- Si vacancy with added H near the interface of HfSiO₄ on Si(001), d = 3.1 Å into Si, interface 1: upper Si(001)/HfSiO₄: TASK (remark: one site in one model; shallow levels aren't counted; includes a wider rearrangement of the stack; its depth differs with its charge) stable defect charge at E_F − E_V = 0, with E_V that of Si 1 e, stable charge q with the Fermi energy at the bottom of the Si conduction band -1 e
- interstitial H near the interface of Si3N4 on Si(111), 3.1 Å into the amorphous Si3N4 from interface 2, bonded to 2 Si at charge +1, bonded to 1 Si at charge -1: TASK (remark: one site in one model; shallow levels aren't counted; includes a wider rearrangement of the stack; its depth differs with its charge) stable defect charge at E_F − E_V = 0, with E_V that of Si 1 e, stable charge q with the Fermi energy at the bottom of the Si conduction band -1 e
- an O dangling bond (backed by one Si) with added F near the interface of SiO2 on Si(001), 4.0 Å into the amorphous SiO2 from interface 1: HISS (remark: one site in one model; shallow levels aren't counted; a lower structure may be missing; the passivant doesn't stay bonded at the defect; the defect moves or rebonds away from this site) stable defect charge at E_F − E_V = 0, with E_V that of Si -1 e, stable charge q with the Fermi energy at the bottom of the Si conduction band -2 e
- Si₄O₅N₂ on (001) silicon, Si dangling bond (backed by three Si, a centre of the Pb family) with B in place of the Si near the interface, Si side of interface 1, d = 0.9 Å: DFT (r2SCAN) (remark: one site in one model; shallow levels aren't counted) stable defect charge at E_F − E_V = 0, with E_V that of Si 0.00 e, stable charge q with the Fermi energy at the bottom of the Si conduction band -1 e